loss of one Cl atom from adsorbed SiClCH3 to the surface, forming SiCH3* and Cl*, on Si-terminated NbSi2(10-12) | rev-vdW-DF2 (remark: this method missed its lab check; only an estimate, as no saddle converged) | reaction barrier measured from the adsorbed reactant 0.17 eV
H transfer from adsorbed SiH2 to the Mo/Si-terminated tetragonal MoSi2(110) surface to give SiH* and H* | r2SCAN+rVV10//rev-vdW-DF2 (remark: the same calculation in rev-vdW-DF2 missed its lab check; only an estimate, as no saddle converged; the top lies below the separated reactants or products) | reaction barrier measured from the adsorbed reactant 0.11 eV
the reaction Ru(Me-amd)(CO)2* → Ru(Me-amd)(CO)* + CO* on Ru(10-15), Me-amd: N,N'-dimethylacetamidinate | rev-vdW-DF2 (remark: this method missed its lab check) | reaction barrier measured from the adsorbed reactant 0.08 eV
MoOCl4(ads) → MoCl4(ads) + O(ads) on the Mo(110) surface | RPBE//rev-vdW-DF2 (remark: the saddle has no imaginary mode on a rigid slab; it probably has a faster way to split; further bonds break past the saddle) | reaction barrier measured from the adsorbed reactant 0.12 eV | apparent activation barrier, referenced to the gas-phase reactant -3.76 eV
reaction Ni(EtCp)2* → Ni(cyclo[C(CHCH3)CHCHCHCH])(EtCp)* + H* on Ni/Si-terminated NiSi(111) | rev-vdW-DF2 (remark: this method missed its lab check) | reaction barrier measured from the adsorbed reactant 0.95 eV | apparent activation barrier, referenced to the gas-phase reactant -1.20 eV
bond-breaking step RhCl(CO)2* → Rh(CO)2* + Cl* on oxygen-precovered rhodium (111), 6.0 O nm⁻², 1.01 nm² surface supercell | rev-vdW-DF2 (remark: this method missed its lab check on clean surfaces' barriers; the barrier may be too high, as the path starts above the reactants' lowest state; the layer rearranges into a higher form than its reference, and a lower one may exist) | reaction barrier measured from the adsorbed reactant 0.67 eV | apparent activation barrier, referenced to the gas-phase reactant -1.83 eV | transition-state destabilization relative to the clean surface, both energies referenced to the gas (positive = less stable) 1.51 eV
TiI* + * → Ti* + I* on Al-terminated Al3Ti(110), with * a surface site | RPBE//rev-vdW-DF2 | reaction barrier measured from the adsorbed reactant 0.95 eV
reaction Al(acac)Cl* → Al(acac)* + Cl* on Al-terminated θ-CuAl2(001), acac: acetylacetonate | optB88-vdW//rev-vdW-DF2 (remark: the same calculation in rev-vdW-DF2 missed its lab check; the surface itself rearranges) | reaction barrier measured from the adsorbed reactant 1.00 eV
CH3NHCH2_ad → CH3NHCH_ad + H_ad on δ-Ni2Si (100) (Ni-terminated, axes b < a < c) | RPBE//rev-vdW-DF2 | reaction barrier measured from the adsorbed reactant 0.83 eV
surface dissociation step Ti(NH3)F* + * → Ti(NH2)F* + H* on N/Ti-terminated TiN(100) | r2SCAN+rVV10//rev-vdW-DF2 (remark: the same calculation in rev-vdW-DF2 missed its lab check) | reaction barrier measured from the adsorbed reactant 0.41 eV
SiCl4(ads) → SiCl3(ads) + Cl(ads) on the Co(0001) surface | optB88-vdW//rev-vdW-DF2 (remark: the same calculation in rev-vdW-DF2 missed its lab check; DFT didn't follow the whole path) | reaction barrier measured from the adsorbed reactant 0.55 eV | apparent activation barrier, referenced to the gas-phase reactant 0.00 eV
the reaction SiCl2CH2CHCH2* → CH2CHCH2* + SiCl2* on Si-terminated IrSi(011) (axes b < a < c) | rev-vdW-DF2 (remark: this method missed its lab check) | reaction barrier measured from the adsorbed reactant 0.75 eV
surface reaction Ru(CH3C(O)CC(CH3)O)(ads) → Ru(ads) + CH3C(O)CC(CH3)O(ads) on RuAl(100) (Al termination) | RPBE//rev-vdW-DF2 | reaction barrier measured from the adsorbed reactant 0.64 eV
formation of Ni(CH2CHCH)* and H* from Ni(CH2CHCH2)* on the Al/Ni-terminated NiAl(110) slab with Al(CH3) preadsorbed at a surface density of 6.4 nm⁻², 0.94 nm² surface supercell | r2SCAN+rVV10//rev-vdW-DF2 (remark: the same calculation in rev-vdW-DF2 missed its lab check on clean surfaces' barriers; the layer rearranges into a higher form than its reference, and a lower one may exist) | reaction barrier measured from the adsorbed reactant 1.18 eV | transition-state destabilization relative to the clean surface, both energies referenced to the gas (positive = less stable) 0.16 eV
cleavage of hydrogen from surface-bound CHOH, with HCO and H both staying adsorbed, on C54-TiSi2(111) terminated by silicon | RPBE//rev-vdW-DF2 | reaction barrier measured from the adsorbed reactant 0.55 eV
reaction Mo(N(CH3)2)(NH3)* → Mo(HN(CH3)2)(NH2)* on Mo/N-terminated β-Mo2N(001) | RPBE//rev-vdW-DF2 | reaction barrier measured from the adsorbed reactant 1.15 eV